Calculated properties

r²SCAN gives Mo4La2PbO16 [#5] a formation enthalpy of -2.53 eV/atom.

r²SCAN predicts that SnAgNa2 [#160] has a formation enthalpy of -0.16 eV/atom.

Experimentally, Li3As (P63/mmc) has a formation enthalpy of -340 kJ/mol. r²SCAN gives lithium arsenide [#194] a formation enthalpy of -0.82 eV/atom.

r²SCAN predicts that dicalcium nitride [#166] has a formation enthalpy of -0.90 eV/atom.

GGA-PBE gives InMg2Li [#139] a formation enthalpy of -0.15 eV/atom.

r²SCAN predicts that InPd5As [#123] has a formation enthalpy of -0.53 eV/atom.

r2SCAN+rVV10 gives nickel chromate [#13] a formation enthalpy of -1.56 eV/atom.

r²SCAN gives IrRh3Sr2 [#166] a formation enthalpy of -0.30 eV/atom.